First-principles data

monoclinic HfO2 (space group P21/c), substitutional F impurity at the O site (FO), net charge +1, at the O lattice position having 3 Hf atoms 2.04 to 2.14 Å away
functional: DFT (r2SCAN)
remark: such values missed their lab check, which had only other elements; the frozen core may make Hf's shifts 10 to 20% too large
hafnium 4f initial-state core-level shift (CLS) in binding energy with respect to the pristine crystal, for the one atom with the lower value among 2 inequivalent types 2.2 Å from the center of the defect: 0.42 eV
initial-state Hf 4f core-level shift (CLS, binding-energy scale) from pristine bulk for one atom in the shell 2.2 Å from the defect center, higher in value of the shell's 2 site classes: 0.52 eV
defect-induced change in the 4f binding energy of one hafnium atom 2.3 Å from the center of the defect (initial-state model, relative to the perfect crystal): 0.43 eV
defect-induced change in the 4f binding energy of one hafnium atom 3.6 Å from the center of the defect (initial-state model, relative to the perfect crystal): 0.20 eV